[transition-state theory on rev-vdW-DF2//r2SCAN+rVV10 (no better than guessing on published processes)] Ru(0001), with a full layer of H in fcc hollows versus amorphous HfO2 with 6.7 OH per nm², initial uptake of MoO2Cl2 with no inhibitor, precursor at 10 Pa (remark: this method missed its lab check on sticking probabilities; first steps on ideal surfaces, not a film's selectivity; one patch of a glass that a learned potential made; the limits are for a further step that takes 1 s or no time; this approach missed its lab check on selectivity; uptake on H-covered Ru may be too low): lower limit of log10 of the uptake rate on H-covered Ru over that on HfO2 (250 °C) = -17.0, lower limit of log10 of the uptake rate on H-covered Ru over that on HfO2 (400 °C) = -17.0, lower limit of log10 of the uptake rate on H-covered Ru over that on HfO2 (550 °C) = -16.6, upper limit of log10 of the uptake rate on H-covered Ru over that on HfO2 (250 °C) = -11.3, upper limit of log10 of the uptake rate on H-covered Ru over that on HfO2 (400 °C) = -9.6, upper limit of log10 of the uptake rate on H-covered Ru over that on HfO2 (550 °C) = -8.2